Simulation summary

With r²SCAN, we obtain for a neutral Oᵢ center in Fe₄PtNi₃ (Pmma) (32-site supercell) a N(E) within ~0.4 eV of EF of 0.643 states/eV per atom, a spin polarization ratio near the Fermi energy of -57.43 %, a cell spin magnetic moment of 56.79 μB and a largest atomic spin magnetic moment of 3.077 μB.
Calculations on a neutral Ir_Rh center (next to 2 Ir and 10 Rh) in IrRh₈ (I4/mmm) (27-site supercell) with HSE yield a N(E) within ~0.4 eV of EF of 0.911 states/eV per atom.
Calculations on V6RhCu (Pm-3) with GGA-PBEsol yield a N(E) within ~0.4 eV of EF of 1.062 states/eV per atom.
Calculations on Ga substituting for Al (11-fold site) in IrAl3 (P63/mmc) (16.7% Ga) with MS2 yield a N(E) within ~0.4 eV of EF of 0.246 states/eV per atom.
Calculations on Ti₃NbC₂N₂ (R3m) with r²SCAN yield a N(E) within ~0.4 eV of EF of 0.362 states/eV per atom.
Calculations on a neutral In vacancy (site 3 of 3) in Mg4AgIn5 (P4/mmm) (40-atom cell) with r2SCAN+D3(BJ)-ATM yield a N(E) within ~0.4 eV of EF of 0.372 states/eV per atom.
With HSEsol, we obtain for a Ge_Al center in hexagonal close-packed Al (doped with 2.08% germanium) a N(E) within ~0.4 eV of EF of 0.388 states/eV per atom.
Calculations on HfTi₄NbN₆ (P3m1) with GGA-PBEsol yield a N(E) within ~0.4 eV of EF of 0.405 states/eV per atom.
With r2SCAN+SOC, we obtain for BaCuAs (P63/mmc) a N(E) within ~0.4 eV of EF of 0.121 states/eV per atom.
With HSE, we obtain for an Ag_Pb center in Y₂Au₂Pb (P4₂/mnm) (1 out of 8) a N(E) within ~0.4 eV of EF of 0.421 states/eV per atom.
With BEEF-vdW, we obtain for Pd substituting for Co (site 4 of 7) in IrCo6 (P-6m2) (2.08% Pd) a N(E) within ~0.4 eV of EF of 1.038 states/eV per atom, a spin polarization ratio near the Fermi energy of -40.60 %, a cell spin magnetic moment of 79.73 μB and a largest atomic spin magnetic moment of 1.735 μB.
With optB88-vdW, we obtain for Ta₂Mo₂SSe₆I (Cm) (pair in the far arrangement) (remark: doubtful: the average over energy may be far from the value at the Fermi level itself, and can even change the other way) a N(E) within ~0.4 eV of EF of 0.379 states/eV per atom.
With BEEF-vdW, we obtain for a Cu_Mg center in Ca₄MgAu (F4̄3m) (1 out of 4) a N(E) within ~0.4 eV of EF of 0.926 states/eV per atom.
With r2SCAN+SOC, we obtain for an Au_Cu center (site 5 of 5) in Pt₄NiCu₁₁ (Fmmm) (1 out of 22) a N(E) within ~0.4 eV of EF of 0.614 states/eV per atom.
With WC, we obtain for Zn substituting for Pd in VPd12 (Im-3) (1 in 24) a N(E) within ~0.4 eV of EF of 1.134 states/eV per atom.
Calculations on In₆P₂As₃Sb (P3m1) with GGA-PBEsol yield a N(E) within ~0.4 eV of EF of 0.482 states/eV per atom.